monoclinic hafnium dioxide, Ti atom occupying a Hf lattice site adjacent to an O vacancy defect, charge +1, spin 1/2, on the O site with 3 Hf at a mean 2.08 Å, about C1 symmetry, nucleus: O with 1 Ti at 1.96 Å and 2 Hf at 2.09 to 2.15 Å, 1.96 Å from the atom with the most spin; r²SCAN on HSE06 geometries; ¹⁷O NQCC: -1.28 MHz; atomic spin population (Voronoi partitioning): -0.002 electrons
rutile titania, Fe atom occupying a Ti lattice site, charge +2, spin 2, about Cs symmetry, nucleus: O with 3 Ti at 1.91 to 2.01 Å, 4.09 Å from the atom with the most spin, mean of 2 alike; DD-PBE0 on HSE06 geometries (remark: the sign means little, as η is near 1); ¹⁷O NQCC: 1.38 MHz
corundum (aluminium oxide), Ge atom occupying an Al lattice site adjacent to an O vacancy defect, charge -2, spin 1/2, about C1 symmetry, nucleus: O with 4 Al at 1.84 to 2.19 Å, 3.3 Å from the atom with the most spin; r²SCAN on HSE06 geometries; ¹⁷O NQCC: 2.17 MHz; atomic spin population (Voronoi partitioning): 0.042 electrons
α-quartz silicon dioxide (No. 154), oxygen divacancy, charge +1, spin 1/2, about C1 symmetry, nucleus: O with 2 Si at 1.61 to 1.64 Å, 1.64 Å from the atom with the most spin, the lower in isotropic coupling's size of 2 such; r²SCAN on HSE06 geometries (remark: this charge is never the stable one); ¹⁷O NQCC: -5.23 MHz; atomic spin population (Voronoi partitioning): 0.067 electrons
monoclinic zirconium oxide (No. 14), Zr interstitial, charge +1, spin 1/2, about C1 symmetry, nucleus: O with 4 Zr at 2.13 to 2.28 Å, 3.41 Å from the atom with the most spin; r²SCAN on HSE06 geometries; ¹⁷O NQCC: -0.88 MHz; atomic spin population (Voronoi partitioning): 0.038 electrons
InGaZnO$_{4}$ (IGZO) (No. 10), Fe atom occupying a Ga lattice site, Ga and Zn ordered in rows, charge +1, spin 2, about Cs symmetry, nucleus: O with 1 Fe at 1.83 Å and 2 Zn at 2.00 Å, 1.83 Å from the atom with the most spin; PBEsol on HSE06 geometries (remark: the sign means little, as η is near 1); ¹⁷O NQCC: -2.97 MHz
β-gallia, Cu atom occupying a Ga lattice site, charge +1, spin 3/2, on the Ga site with 6 O at a mean 2.00 Å, about Cs symmetry, nucleus: O with 3 Ga at 1.86 to 2.08 Å and 1 Cu at 2.03 Å, 2.03 Å from the atom with the most spin, mean of 2 alike; r²SCAN on HSE06 geometries; ¹⁷O NQCC: -2.63 MHz; atomic spin population (Voronoi partitioning): 0.135 electrons